First-principles data

When VPt9Zn2 (P4/mmm) is calculated with DFT-r2SCAN, the cell volume per atom is 14.7 A^3/atom.